GeN$_4$Si$_2$ [Pm], under biaxial strain of +1.5% in the (100) plane by HSE06@PBE → computed E$_g$ 4.69 eV